Q: What does HSE06 hybrid DFT give for cesium hexafluorobromate (CsBrF₆) in #148?
A: The calculated least direct gap is 5.26 eV.

Q: What does r2SCAN0 give for ditellurium pentoxide (Te₂O₅) in #4?
A: The calculated least direct gap is 4.68 eV, the calculated band gap with spin-orbit coupling is 4.48 eV, the density is 5.70 g/cm³ and the energy above competing phases is -7 meV/atom.
Experiment gives Te2O5 (P21) a density of 5.69 g/cm³.

Q: What does HSE06 hybrid DFT give for Mg₅O₄(OH)₂ in #164?
A: The calculated least direct gap is 6.01 eV.

Task: estimate the r2SCAN meta-GGA result for Rb2WBr6 in Fm-3m.
Answer: calculated least direct gap 0.47 eV

Task: estimate the HSE06 hybrid DFT result for Sr₃SnS₄ in #47.
Answer: calculated least direct gap 2.23 eV

Q: What does HSE06 hybrid DFT give for Gd₃YO₆ in #206?
A: The calculated least direct gap is 5.33 eV, the density is 7.03 g/cm³ and the energy above competing phases is 0 meV/atom.

Task: estimate the HSE06 hybrid DFT result for CrP₂O₇ in #4.
Answer: calculated least direct gap 2.15 eV, density 3.03 g/cm³ and energy above competing phases 68 meV/atom

Q: What does r2SCAN meta-GGA give for Ba₂HgTeO₆ in #12?
A: The calculated least direct gap is 1.68 eV.

Task: estimate the HSE06 hybrid DFT result for InSb₃Se₆ in #11.
Answer: calculated least direct gap 0.64 eV

Task: estimate the HSE06 hybrid DFT result for Ruddlesden–Popper Sr3Ti2O7 in I4/mmm.
Answer: calculated least direct gap 3.74 eV

Q: What does HSE06 hybrid DFT give for Tl₂LaBr₅ in #62?
A: The calculated least direct gap is 4.04 eV and the calculated band gap with spin-orbit coupling is 3.69 eV.

Q: What does HSE06 hybrid DFT give for K₂PbF₄ in #14?
A: The calculated least direct gap is 5.61 eV.

Task: estimate the HSE06 hybrid DFT result for Mg₂Al₂Se₃S₂ in #164.
Answer: calculated least direct gap 2.34 eV

Q: What does HSE06 hybrid DFT give for Ag2HgSiSeS3 in Cm?
A: The calculated least direct gap is 1.52 eV and the calculated band gap with spin-orbit coupling is 1.33 eV.

Q: What does HSE06 hybrid DFT give for Mg2TeO5 in C2/c?
A: The calculated least direct gap is 4.56 eV.

Task: estimate the r2SCAN+U result for double perovskite Ba₂CoReO₆.
Answer: calculated least direct gap 0.13 eV

Task: estimate the HSE06+D3 result for Ag₂ZnGeTe₄ in #82.
Answer: calculated least direct gap 1.05 eV, calculated band gap with spin-orbit coupling 0.83 eV, density 6.17 g/cm³ and energy above competing phases 20 meV/atom

Q: What does HSE06 hybrid DFT give for strontium nitride iodide (Sr₂NI) in #166?
A: The calculated least direct gap is 2.89 eV.

Q: What does HSE06 hybrid DFT give for Ag₂GaAlS₄ in #82?
A: The calculated least direct gap is 2.70 eV, the density is 4.24 g/cm³ and the energy above competing phases is 1 meV/atom.

Task: estimate the HSE06 hybrid DFT result for tellurium disulfide (TeS₂) in #166.
Answer: calculated least direct gap 0.89 eV

Q: What does HSE06 hybrid DFT give for Ag₄HfTe₄ in #121?
A: The calculated least direct gap is 2.52 eV.

Q: What does HSE06 hybrid DFT give for Bi₂O₅ in #15?
A: The calculated least direct gap is 0.44 eV.

Q: What does HSE06 hybrid DFT give for neodymium carbodiimide (Nd₂(CN₂)₃) in #167 (remark: 4f levels left out)?
A: The calculated least direct gap is 4.98 eV.

Task: estimate the HSE06 hybrid DFT result for LuAP (LuAlO₃) in #62.
Answer: calculated least direct gap 7.74 eV, density 8.36 g/cm³ and energy above competing phases 15 meV/atom
Experiment gives it a density of 8.4 g/cm³ (298 K, Ce-activated).